| Crystal | System | Functional | Remark | ΔE_seg for the most stable segregation site, bulk W substitutional reference (negative = attractive) [eV] |
|---|---|---|---|---|
| Ag solute atom in the [001]-tilt Σ5 (310) symmetric grain boundary of bcc W | 1 solute atom per 0.79 nm² | RPBE | the same calculation in r2SCAN missed its lab check | -0.80 |